compound; system; functional; remark; Ni 2p3/2 binding energy shift relative to the substrate peak [eV]
bare NiSi(010), in the setting Pnma, whose b is the shortest axis; "surface Ni atom (bonded to 4 Si, and to Cl of the adsorbate; 0.1 Å above the adsorbate-free surface's top heavy atom; one of 2 alike) beside reacted MoCl5 (split into Cl4Mo (on Ni and Si) and Cl (on Si)), coverage 0.89 per nm²"; RPBE ΔSCF on r2SCAN+rVV10 geometries; "its lab check passed, but had no case like this; the thin slab distorts; the surface is metastable, as it has a lower form; other products may be lower"; -0.92